[PBEsol] Si2GeSn [R3m], -2.4% biaxial strain in the (0001) plane: density of states N(E) averaged over approximately EF ± 0.2 eV = 0.137 states/eV per atom, strain energy = 13.54 meV/atom, avg. in-plane stress (+ = tension) = -3.648 GPa
[PBEsol] CdSnO2 [P4/nmm], 6 GPa: density of states N(E) averaged over approximately EF ± 0.2 eV = 0.190 states/eV per atom
[r2SCAN] Nd3Tl [Pm-3m]: density of states N(E) averaged over approximately EF ± 0.2 eV = 2.019 states/eV per atom, average electron speed at the Fermi level = 1.425 10⁵ m/s, spin polarization P close to the Fermi level = 68.34 %, largest single-site spin moment (m_max) = 3.649 μB
[r2SCAN] C54 TiSi2 [Fddd], under biaxial strain of -1.5% in the (010) plane: density of states N(E) averaged over approximately EF ± 0.2 eV = 0.333 states/eV per atom, strain energy = 9.528 meV/atom, avg. in-plane stress (+ = tension) = -7.609 GPa
[PBEsol] Li2InAl [Fm-3m], lattice parameters set to Li2AgAl values (remark: doubtful): density of states N(E) averaged over approximately EF ± 0.2 eV = 0.264 states/eV per atom, average electron speed at the Fermi level = 11.04 10⁵ m/s
[revPBE] WMo2Ni2 [C2/m]: density of states N(E) averaged over approximately EF ± 0.2 eV = 0.677 states/eV per atom
[LDA] GeSSe [P21/m] (remark: doubtful): density of states N(E) averaged over approximately EF ± 0.2 eV = 0.159 states/eV per atom
[rev-vdW-DF2] TaSnPtS6 [P3m1], 2 GPa: density of states N(E) averaged over approximately EF ± 0.2 eV = 0.232 states/eV per atom